## amorphous InGaZnO4 of low density (5.24 g/cm³), O atom (bonded to 1 In and 2 Zn at 1.91 to 2.05 Å), defect-free, quenched sample 1
LAK on r2SCAN geometries results
remark: such values missed their lab check; a learned potential made the glass; the sign means little, as η is near 1
electric quadrupole coupling constant C_Q of the O-17 nucleus: -4.02 MHz